formula  space group  system  theory  remark  ε(0)  experiment
rock salt LiH  -  uniaxially strained by +1.6% along [111]  PBEsol+D3(BJ)  -  13  unstrained LiH (Fm-3m): static permittivity = 12.9 (298 K, 7Li isotope)
layered hexagonal AlN  P63/mmc  -  PBEsol  doubtful  19  AlN (phase not stated): static permittivity = 8.5 (ceramic, solid-phase sintered)